First-principles data

Crystal, Case, Theory, Remark, Result
"surface SiH3CH3 splitting into CH3 and SiH3, all adsorbed, on Ni/Si-terminated NiSi(111) precovered with 6.9 Cl per nm²", supercell area of 1.16 nm², harmonic transition-state theory on r²SCAN+rVV10//rev-vdW-DF2, "the same calculation in rev-vdW-DF2 missed its lab check on clean surfaces' barriers; the barrier may be too high, as the path starts above the reactants' lowest state; the saddle has no imaginary mode on a rigid slab; the layer rearranges into a higher form than its reference, and a lower one may exist", lg(k_fwd/s⁻¹) at 200 °C -11.6; lg(k_fwd/s⁻¹) at 300 °C -7.6; lg(k_fwd/s⁻¹) at 400 °C -4.8; log10 of the unblocked reaction probability per gas-surface encounter at 300 °C (no blocking by the layer) -20.0
the reaction AlH(CH3)2* → AlH(CH3)* + CH3* on Al/Sc-terminated Al3Sc(111) precovered with 2.5 (MeCp) per nm², 2.03 nm² cell, harmonic transition-state theory on rev-vdW-DF2, "this method missed its lab check on clean surfaces' barriers; the surface itself rearranges; the layer rearranges into a higher form than its reference, and a lower one may exist; may include a further rebuilding of the surface", lg(k_fwd/s⁻¹) at 200 °C 6.8; lg(k_fwd/s⁻¹) at 300 °C 7.8; lg(k_fwd/s⁻¹) at 400 °C 8.5
the reaction MoH2Cp2* + O* → MoH2(Cp)* + cyclo[CH(O)CHCHCHCH]* on Mo(110) precovered with 11.4 O per nm², 1.75 nm² cell, harmonic transition-state theory on r²SCAN+rVV10//rev-vdW-DF2, "the same calculation in rev-vdW-DF2 missed its lab check on clean surfaces' barriers; an adsorbate's ring lies on the surface, and has nearly left its metal; the layer rearranges into a lower form than its reference; the layer has a lower arrangement that the search missed; the barrier may be far too high, as the path may not begin at the reactant's lowest pose; the barrier may be too low, as DFT didn't follow the whole path; DFT didn't follow the whole path; may be too fast, as any rise to the separated fragments isn't counted", log10 of the forward reaction rate per site in s⁻¹ at unit coverages and 200 °C -10.7; log10 of the forward reaction rate per site in s⁻¹ at unit coverages and 300 °C -6.6; log10 of the forward reaction rate per site in s⁻¹ at unit coverages and 400 °C -3.6
surface reaction NH2N_ads → NHN_ads + H_ads on single-crystal Ir(100), -, harmonic transition-state theory on rev-vdW-DF2, this method missed its lab check on barriers, lg(k_fwd/s⁻¹) at 200 °C 5.5; lg(k_fwd/s⁻¹) at 300 °C 6.7; lg(k_fwd/s⁻¹) at 400 °C 7.6; base-10 logarithm of the per-site reverse rate constant in s⁻¹ at 300 °C and unit coverages 1.1
surface reaction NiCl* + H* → Ni* + HCl* on the Al-terminated NiAl(100) surface, -, harmonic transition-state theory on RPBE//rev-vdW-DF2, "freeing the products takes more than this barrier; the path's real top is probably higher; only an estimate, as no saddle converged; a reactant or product has no intact minimum", log10 of the forward reaction rate per site in s⁻¹ at unit coverages and 200 °C -7.5; log10 of the forward reaction rate per site in s⁻¹ at unit coverages and 300 °C -3.8; log10 of the forward reaction rate per site in s⁻¹ at unit coverages and 400 °C -1.1
acac* + H2O* → Hacac* + OH* on Rh(100), "Hacac: acetylacetone (enol), acac: acetylacetonate", harmonic transition-state theory on r²SCAN+rVV10//rev-vdW-DF2, the same calculation in rev-vdW-DF2 missed its lab check on barriers, log10 of the forward reaction rate per site in s⁻¹ at unit coverages and 200 °C 10.9; log10 of the forward reaction rate per site in s⁻¹ at unit coverages and 300 °C 10.8; log10 of the forward reaction rate per site in s⁻¹ at unit coverages and 400 °C 10.7; base-10 logarithm of the per-site reverse rate constant in s⁻¹ at 300 °C and unit coverages 9.3
isomerization of the cyclic adsorbate cyclo[CH(O)CHCHCHCH]* to ring-opened CHCHCHCHCHO* on Pt(111), -, harmonic transition-state theory on r²SCAN+rVV10//rev-vdW-DF2, the same calculation in rev-vdW-DF2 missed its lab check on barriers, "lg(k_fwd/s⁻¹) at 200 °C 4.3; lg(k_fwd/s⁻¹) at 300 °C 6.0; lg(k_fwd/s⁻¹) at 400 °C 7.1; 300 °C reverse rate constant, log10(k/s⁻¹) 3.0"
reaction Me-amd* → CH3NC(CH3)NCH2* + H* on Al-terminated Ni2Al3(10-11), "Me-amd: N,N'-dimethylacetamidinate", harmonic transition-state theory on rev-vdW-DF2, this method missed its lab check on barriers, lg(k_fwd/s⁻¹) at 200 °C 0.8; lg(k_fwd/s⁻¹) at 300 °C 2.6; lg(k_fwd/s⁻¹) at 400 °C 3.9; base-10 logarithm of the per-site reverse rate constant in s⁻¹ at 300 °C and unit coverages 0.1
dissociation of adsorbed CH3CH(CH3)OH into adsorbed CH3CH(CH3)O and H on CH2CHCHCH2-precovered Ru(0001) (2.0 CH2CHCHCH2 per nm²), supercell area of 1.02 nm², harmonic transition-state theory on r²SCAN+rVV10//rev-vdW-DF2, "the same calculation in rev-vdW-DF2 missed its lab check on clean surfaces' barriers; may be too fast, as any rise to the separated fragments isn't counted", lg(k_fwd/s⁻¹) at 200 °C 9.0; lg(k_fwd/s⁻¹) at 300 °C 9.7; lg(k_fwd/s⁻¹) at 400 °C 10.2
reaction Al(EtCp)Cl* → AlCl* + (EtCp)* on Al/Ru-terminated RuAl(110), -, harmonic transition-state theory on RPBE//rev-vdW-DF2, "an adsorbate's ring lies on the surface, and has nearly left its metal", lg(k_fwd/s⁻¹) at 200 °C 11.9; lg(k_fwd/s⁻¹) at 300 °C 12.1; lg(k_fwd/s⁻¹) at 400 °C 12.2
surface reaction HfCl(ads) + H(ads) → Hf(ads) + HCl(ads) on Hf/N-terminated HfN(100), -, harmonic transition-state theory on r²SCAN+rVV10//rev-vdW-DF2, "the same calculation in rev-vdW-DF2 missed its lab check on barriers; freeing the products takes more than this barrier; a lower minimum lies just before the saddle; only an estimate, as no saddle converged; a reactant or product has no intact minimum", log10 of the forward reaction rate per site in s⁻¹ at unit coverages and 200 °C -24.6; log10 of the forward reaction rate per site in s⁻¹ at unit coverages and 300 °C -17.6; log10 of the forward reaction rate per site in s⁻¹ at unit coverages and 400 °C -12.7
the reaction TiI4* + SiI3* → TiI3* + SiI4* on Si-terminated C49-TiSi2(021) (axes a < c < b), -, harmonic transition-state theory on rev-vdW-DF2, "this method missed its lab check on barriers; the surface itself rearranges; an adsorbate has partly split; close to its periodic image, so may depend on the cell's size; further bonds break past the saddle", log10 of the forward reaction rate per site in s⁻¹ at unit coverages and 200 °C 0.0; log10 of the forward reaction rate per site in s⁻¹ at unit coverages and 300 °C 2.5; log10 of the forward reaction rate per site in s⁻¹ at unit coverages and 400 °C 4.2
reaction N2* → 2 N* on Al-terminated D023-ZrAl3(110), -, harmonic transition-state theory on optB88-vdW//rev-vdW-DF2, the same calculation in rev-vdW-DF2 missed its lab check on barriers, lg(k_fwd/s⁻¹) at 200 °C 10.8; lg(k_fwd/s⁻¹) at 300 °C 11.3; lg(k_fwd/s⁻¹) at 400 °C 11.5; base-10 logarithm of the per-site reverse rate constant in s⁻¹ at 300 °C and unit coverages -9.0; log10 of the reaction probability per gas-surface collision at 300 °C 0.0
CH3N(CH)CH3* → N(CH3)2* + CH* on the Al/Cu-terminated θ-CuAl2(101) surface, -, harmonic transition-state theory on optB88-vdW//rev-vdW-DF2, the same calculation in rev-vdW-DF2 missed its lab check on barriers, lg(k_fwd/s⁻¹) at 200 °C 5.5; lg(k_fwd/s⁻¹) at 300 °C 7.0; lg(k_fwd/s⁻¹) at 400 °C 8.1; base-10 logarithm of the per-site reverse rate constant in s⁻¹ at 300 °C and unit coverages 0.4
"SiH3N(CH3)2* → SiH2N(CH3)2* + H* on I-precovered, Si-terminated NbSi2(10-12) (5.2 I/nm²)", supercell area of 1.53 nm², harmonic transition-state theory on optB88-vdW//rev-vdW-DF2, "the same calculation in rev-vdW-DF2 missed its lab check on clean surfaces' barriers; an adsorbed state may be short-lived; the surface itself rearranges; the layer rearranges into a higher form than its reference, and a lower one may exist; no saddle, as the path falls straight to the products; may be too fast, as any rise to the separated fragments isn't counted", lg(k_fwd/s⁻¹) at 200 °C 11.0; lg(k_fwd/s⁻¹) at 300 °C 11.4; lg(k_fwd/s⁻¹) at 400 °C 11.6
reaction Ti(N(CH3)2)2Cl* → Ti(N(CH3)2)Cl* + N(CH3)2* on Si/Ti-terminated Ti5Si3(0001), -, harmonic transition-state theory on rev-vdW-DF2, this method missed its lab check on barriers; the program warned about an electronic state, lg(k_fwd/s⁻¹) at 200 °C 7.5; lg(k_fwd/s⁻¹) at 300 °C 8.5; lg(k_fwd/s⁻¹) at 400 °C 9.2; base-10 logarithm of the per-site reverse rate constant in s⁻¹ at 300 °C and unit coverages 7.6